Formula; Symmetry; System; Functional; Remark; Result
TiW2; C2/m; (100) surface plane, film thickness 7.8 Å; r²SCAN; -; electronic DOS in a window of about ±0.2 eV centered on the Fermi energy 1.059 states/eV per atom
O4TaTi; Cmmm; (010) surface plane, film thickness 6.8 Å; GGA-PBE; doubtful; "electronic DOS in a window of about ±0.2 eV centered on the Fermi energy 0.325 states/eV per atom; spin polarization near EF 70.69 %"
Ni3Te2; P21/m; (100) surface plane, film thickness 12.2 Å; GGA-PBE; -; electronic DOS in a window of about ±0.2 eV centered on the Fermi energy 1.001 states/eV per atom
ordered TiSi0.5Ge0.5; C2/m; (100) surface plane, film thickness 8.7 Å; LDA; -; electronic DOS in a window of about ±0.2 eV centered on the Fermi energy 0.722 states/eV per atom
ordered In0.8Ga0.2Bi; I-4m2; -; GGA-PBE; doubtful; electronic DOS in a window of about ±0.2 eV centered on the Fermi energy 0.136 states/eV per atom
AsNb6P5; Imm2; (010) surface plane, film thickness 15.0 Å; GGA-PBEsol; -; electronic DOS in a window of about ±0.2 eV centered on the Fermi energy 0.451 states/eV per atom
B1 CZr; -; (001) surface plane, film thickness 11.7 Å; LDA; -; electronic DOS in a window of about ±0.2 eV centered on the Fermi energy 0.181 states/eV per atom
Ni2GeSi; Pmm2; (110) surface, 6.9 Å film; vdW-DF-cx; -; electronic DOS in a window of about ±0.2 eV centered on the Fermi energy 0.368 states/eV per atom
Na2Au; I4/mcm; (101) surface, 4.4 Å film; PBE+D4; -; electronic DOS in a window of about ±0.2 eV centered on the Fermi energy 0.371 states/eV per atom
CsCl-type RuSi; Pm-3m; -; optB88-vdW; doubtful; electronic DOS in a window of about ±0.2 eV centered on the Fermi energy 0.134 states/eV per atom
CPV2 MAX phase; P63/mmc; (11-20) surface plane, film thickness 6.1 Å; WC; -; electronic DOS in a window of about ±0.2 eV centered on the Fermi energy 0.824 states/eV per atom
W2SiGe3; Amm2; (010) surface, 7.0 Å film; GGA-PBE; -; electronic DOS in a window of about ±0.2 eV centered on the Fermi energy 0.637 states/eV per atom